Computed values

Hf$_2$InN in P6$_3$/mmc, no. 194; r2SCAN; reflectivity (450 nm): 56 %; reflectivity (550 nm): 54 %; reflectivity (633 nm): 50 %; reflectivity (650 nm): 51 %
Sr$_3$Mg$_2$Ga$_4$ in C2/m, no. 12; r2SCAN; reflectivity (450 nm): 53 %; reflectivity (550 nm): 56 %; reflectivity (633 nm): 53 %; reflectivity (650 nm): 53 %